Simulation summary

Formula  Case  Method  Separation between the niobium atom and each of its 6 nearest oxygen atoms [Å]  Nb–O bond-stretching force constant (6 nearest O neighbours) [eV/Å²]
MgO  Nb on the Mg site, charge +3  GGA-PBEsol  2.00  7.6